r2SCAN gives triclinic In6Se2S5 (space group P-1) a mass density of 5.53 g/cc, an E_coh per atom of 3.25 eV/atom and a density of states at the Fermi energy of 0.303 per eV per atom. r2SCAN gives tetragonal NiPtS2 (space group I4_122) a mass density of 7.64 g/cc, an energy above the lowest-energy combination of other phases of 36 meV atom⁻¹ and a density of states at the Fermi energy of 0.09 per eV per atom. r2SCAN gives cubic Li2PdAu (space group Fm-3m) a mass density of 9.70 g/cc, an energy above the lowest-energy combination of other phases of 11 meV atom⁻¹, an E_coh per atom of 3.16 eV/atom and a density of states at the Fermi energy of 0.22 per eV per atom. r2SCAN gives monoclinic Sc2Si4O11 (space group C2/c) a mass density of 3.22 g/cc and an E_coh per atom of 6.67 eV/atom. r2SCAN+U predicts that triclinic GaSnVO5 (space group P-1) has a mass density of 5.11 g/cc and an energy above the lowest-energy combination of other phases of 48 meV atom⁻¹. r2SCAN predicts that Mg3ZnInAsSe4 (space group R3m) has a mass density of 4.09 g/cc, an energy above the lowest-energy combination of other phases of 28 meV atom⁻¹ and an E_coh per atom of 3.30 eV/atom. r2SCAN predicts that rhombohedral Y3RuO6 (space group R-3) has a mass density of 5.92 g/cc and an E_coh per atom of 6.71 eV/atom. r2SCAN+rVV10 gives monoclinic Cs2AuIn3Te6 (space group C2/c) a mass density of 5.52 g/cc, an energy above the lowest-energy combination of other phases of 14 meV atom⁻¹ and an E_coh per atom of 3.06 eV/atom.